Computed values

When interstitial Ru in amorphous SrTiO₃ (EF halfway between the valence and conduction band edges) is calculated with r2SCAN+rVV10 on r2SCAN geometries (remark: not checked against measurements; a learned potential made the glass), the most stable charge state is 2 e.
We ran HSE06-D3(BJ)//r2SCAN+rVV10 with a ωB97M-V cluster correction on the etch step (*O)SiF3 + HCl(g) → *OH + SiClF3(g) (HCl breaking the last Si-O back bond; once the site has reacted with 2 HF) on α-cristobalite SiO2(101) with 4.9 NH2 per nm² (1.63 nm² cell) (remark: not checked against measurements; a better way to the gas may need less; the surface is metastable, as it has a lower form) and found that its desorption energy of the gaseous product is 0.48 eV.